C10H10Cu2O12 (space group P21/c)
functional: r²SCAN+rVV10
distance to the next valence band of its spin: 0.00 eV

Pd8GaAs2 (space group Immm)
functional: r2SCAN
states at the Fermi level per eV per atom of its element (Pd 4d): 0.25
states at the Fermi level per eV per atom of its element (Ga 4s): 0.064
states at the Fermi level per eV per atom of its element (Ga 4p): 0.24
states at the Fermi level per eV per atom of its element (As 4s): 0.060
states at the Fermi level per eV per atom of its element (As 4p): 0.41

Eu2Ti2O7 (space group Fd-3m)
functional: r2SCAN
bulk modulus: 191 GPa

Fr2TcF6 (space group Fm-3m)
functional: r2SCAN
volume: 22.2 Å³ per atom

Rb2ThI4Br2 (space group C2/m)
functional: r2SCAN
r2SCAN gap without the coupling: 3.59 eV

Y5In4Ga (space group P4/mmm)
functional: r2SCAN
mean Bader basin volume (Y): 18.3 Å³
mean Bader basin volume (In): 33.9 Å³
mean Bader basin volume (Ga): 29.5 Å³

Sr2PdAu4Ge3 (space group P-4m2)
functional: r2SCAN
states at the Fermi level per eV per atom of its element (Sr 4d): 0.36
states at the Fermi level per eV per atom of its element (Pd 4d): 0.38
states at the Fermi level per eV per atom of its element (Au 5d): 0.14
states at the Fermi level per eV per atom of its element (Ge 4s): 0.055
states at the Fermi level per eV per atom of its element (Ge 4p): 0.64

La4PtAg3 (space group Pmm2)
functional: r2SCAN
unscreened plasma energy of free electrons: 3.34 eV
least unscreened plasma energy over polarisations: 2.98 eV
lowest plasmon: 11.12 eV
plasmonic quality −ε1/ε2 at 633 nm: 0.60
sunlight absorbed by an opaque piece: 40 %
daylight through a 10 nm film: 43 %